{"compound": "monoclinic TaPt2S3Te2Se", "space_group": "Cm, #8", "method": "mBEEF", "remark": "doubtful: it includes the strain energy of another functional's geometry", "energy relative to the composition-weighted average of TaPt2S3Se3 and TaPt2S3Te3 in their Cm forms [meV per atom]": -14.06}